Calculated properties

At the HSE06 level, one Cl atom replacing one O atom in a-InGaZnO4 at a reduced density of 5.24 g/cm³ (remark: a learned potential made the glass; not checked against measurements; some of its traps are shallow in r2SCAN, and may ionise in a larger cell) shows a spread (1σ) of the +1/-1 defect transition level over sites of 0.22 eV. At the PBE0-D3(BJ)//ωB97X-D3(BJ) level, the gas-phase dissociative electron attachment e⁻ + GeMe2I → GeMe2 + I⁻ (remark: not checked against measurements; a structure keeps a stray imaginary mode) shows a minimum energy thermochemically required for the reaction at 0 K of -0.88 eV. At the rev-vdW-DF2 level, Ru(PhEt)(chd) adsorbed on Ru(0001) (PhEt: ethylbenzene, chd: 1,3-cyclohexadiene) shows an adsorption-induced change in zero-point energy of -0.11 eV, a sum of net atomic Bader charges over the adsorbate of -0.07 e, a work function shift on adsorption at 1 adsorbate per 1.59 nm² of -1.28 eV and a highest adsorbate normal-mode frequency (harmonic approximation) of 3079 cm⁻¹. At the PBEsol level, orthorhombic Pca2₁ HfO2 (stress-free, uniform polarization reversal with the polar and spacer layers swapping roles) (remark: not checked against measurements) shows a ½ΔP on switching, c-axis component of 54.4 μC/cm².